## Nb₁₀Ge₆B (P3̄1m)
r2SCAN meta-GGA results
formation energy: -0.62 eV/atom